AcCoO3 (space group Imma)
functional: r²SCAN+U
maximum atomic magnetic moment μ_max: 2.03 μB
magnetisation μ0M: 0.39 T
magnitude of the spin polarisation of the Fermi-level density of states: 100 %
FM stabilisation energy against the most favourable competing order: 62 meV per magnetic atom

Hf5Rh3 (space group P6_3/mcm)
functional: r2SCAN
theoretical bandgap: 0.0 eV

Tl2Hg3Te4 (space group C2/c)
functional: mBJ
theoretical Eg^dir − Eg (mBJ): 0.00 eV

SmMg4Tl5 (space group P4/m)
functional: r2SCAN
theoretical density: 8.54 g/cc
energy relative to the most stable decomposition products: 39 meV/atom
total density of states (TDOS) at EF: 0.45 per eV per atom

Zr3Si2B4 (space group Immm)
functional: PBE
theoretical density: 5.56 g/cc
atomisation energy per atom: 6.58 eV atom⁻¹
total density of states (TDOS) at EF: 0.30 per eV per atom

Na3Cr2O4F (space group R3m)
functional: PBE
magnetic moment: 0.0 μB/atom

Sr4Fe2Ga2O11 (space group Cmmm)
functional: r²SCAN+U
enthalpy of formation: -2.4 eV atom⁻¹

W2Te3Se (space group R3m)
functional: r²SCAN+rVV10
theoretical monolayer Eg,dir − Eg: 0.00 eV
ionisation energy of a free-standing layer: 4.93 eV
vacuum-level shift from one side of a freestanding layer to the other: 0.00 eV
theoretical bandgap difference ΔEg (isolated layer minus bulk crystal): 0.15 eV
net magnetic moment per unit area of a freestanding monolayer: 0 μB per nm²